Computed values

crystal, space group, method, result
Nd2Ni3As4, P-4m2, "a learned potential, quasi-harmonic to first order, on a structure that the potential relaxed and DFT didn't", mean linear thermal expansion at 300 K by a learned potential 12.3 10⁻⁶/K; mean linear thermal expansion from 300 to 1000 K by a learned potential 12.8 10⁻⁶/K; mean Grüneisen parameter at 300 K by a learned potential 1.91; thermal pressure coefficient at 300 K by a learned potential 4.24 MPa/K; thermal expansion along a at 300 K by a learned potential 15.3 10⁻⁶/K; thermal expansion along b at 300 K by a learned potential 15.3 10⁻⁶/K
TiTa2Re, Fm-3m, "PET-OMAD, quasi-harmonic to first order (on a structure that the potential relaxed and DFT didn't)", mean linear thermal expansion at 300 K by a learned potential 6.6 10⁻⁶/K; mean linear thermal expansion from 300 to 1000 K by a learned potential 6.8 10⁻⁶/K; mean Grüneisen parameter at 300 K by a learned potential 1.60; thermal expansion along a at 300 K by a learned potential 6.6 10⁻⁶/K; thermal expansion along b at 300 K by a learned potential 6.6 10⁻⁶/K; thermal expansion along c at 300 K by a learned potential 6.6 10⁻⁶/K
tetragonal BaRhSi₃, #107, "PET-OMat, quasi-harmonic to first order, on a structure that the potential relaxed and DFT didn't", mean linear thermal expansion at 300 K by a learned potential 9.7 10⁻⁶/K; mean linear thermal expansion from 300 to 1000 K by a learned potential 10.4 10⁻⁶/K; mean Grüneisen parameter at 300 K by a learned potential 1.35; thermal pressure coefficient at 300 K by a learned potential 2.64 MPa/K; thermal expansion along a at 300 K by a learned potential 14.1 10⁻⁶/K; thermal expansion along b at 300 K by a learned potential 14.1 10⁻⁶/K
orthorhombic Ca₂MgNi₃N₃, #38, "a learned potential, quasi-harmonic to first order, on a structure that the potential relaxed and DFT didn't", mean linear thermal expansion at 300 K by a learned potential 7.0 10⁻⁶/K; mean linear thermal expansion from 300 to 1000 K by a learned potential 8.5 10⁻⁶/K; mean Grüneisen parameter at 300 K by a learned potential 0.95; thermal pressure coefficient at 300 K by a learned potential 2.18 MPa/K; thermal expansion along a at 300 K by a learned potential 2.8 10⁻⁶/K; thermal expansion along b at 300 K by a learned potential 5.5 10⁻⁶/K
rhombohedral Mg₂Ni₃Be, #166, "a learned potential, quasi-harmonic to first order, on a structure that the potential relaxed and DFT didn't", mean linear thermal expansion at 300 K by a learned potential 13.3 10⁻⁶/K; mean linear thermal expansion from 300 to 1000 K by a learned potential 14.5 10⁻⁶/K; mean Grüneisen parameter at 300 K by a learned potential 1.51; thermal pressure coefficient at 300 K by a learned potential 4.44 MPa/K; thermal expansion along a at 300 K by a learned potential 13.3 10⁻⁶/K; thermal expansion along b at 300 K by a learned potential 13.3 10⁻⁶/K
hexagonal LuPdAs, #186, "a learned potential, quasi-harmonic to first order, on a structure that the potential relaxed and DFT didn't", mean linear thermal expansion at 300 K by a learned potential 14.7 10⁻⁶/K; mean Grüneisen parameter at 300 K by a learned potential 2.40; thermal pressure coefficient at 300 K by a learned potential 5.15 MPa/K; thermal expansion along a at 300 K by a learned potential 1.8 10⁻⁶/K; thermal expansion along b at 300 K by a learned potential 1.8 10⁻⁶/K; thermal expansion along c at 300 K by a learned potential 40.5 10⁻⁶/K
tetragonal TbNi₂As₂, #129, "a learned potential, quasi-harmonic to first order, on a structure that the potential relaxed and DFT didn't", mean linear thermal expansion at 300 K by a learned potential 13.0 10⁻⁶/K; mean Grüneisen parameter at 300 K by a learned potential 2.12; thermal pressure coefficient at 300 K by a learned potential 5.24 MPa/K; thermal expansion along a at 300 K by a learned potential 18.1 10⁻⁶/K; thermal expansion along b at 300 K by a learned potential 18.1 10⁻⁶/K; thermal expansion along c at 300 K by a learned potential 2.8 10⁻⁶/K
hexagonal Sc₂CSb, #194, "a learned potential, quasi-harmonic to first order, on a structure that the potential relaxed and DFT didn't", mean linear thermal expansion at 300 K by a learned potential 11.0 10⁻⁶/K; mean linear thermal expansion from 300 to 1000 K by a learned potential 11.9 10⁻⁶/K; mean Grüneisen parameter at 300 K by a learned potential 1.77; thermal pressure coefficient at 300 K by a learned potential 3.53 MPa/K; thermal expansion along a at 300 K by a learned potential 11.0 10⁻⁶/K; thermal expansion along b at 300 K by a learned potential 11.0 10⁻⁶/K